First-principles data

HfZrN2O in I4mm, no. 107; DFT-PBEsol (remark: doubtful); mean electron mass: 0.32 m_e
Rb2SiGeH6 in Pm, no. 6; r2SCAN+SOC; mean electron mass: 0.66 m_e
Pb2MnI6 in P-31m, no. 162; HLE17 (remark: doubtful); mean electron mass: 8.39 m_e
ordered Mg0.25Cd0.75At2 in I-42m, no. 121; rVV10; mean electron mass: 0.13 m_e
LaInSe2 in P21/m, no. 11; DFT-r2SCAN; mean electron mass: 0.59 m_e
Cs2Be2Br5Cl in Cm, no. 8; DFT-r2SCAN; mean electron mass: 0.37 m_e
MgY2GeO6 in R-3, no. 148; BLYP; mean electron mass: 0.53 m_e
NaPS in P21/m, no. 11; optPBE-vdW; mean electron mass: 0.37 m_e
MnGeF6 in P-1; DFT-PBEsol; mean electron mass: 0.61 m_e
Cs4KCuO2Te in P4/mmm, no. 123; r2SCAN+D4; mean electron mass: 0.49 m_e
Rb2BiSbO4 in C2, no. 5; r2SCAN+D3(BJ)-ATM; mean electron mass: 0.89 m_e
Al7N2P5 in R3m, no. 160; DFT (LDA) (remark: doubtful: the gap is so narrow that the bands may be inverted); mean electron mass: 0.20 m_e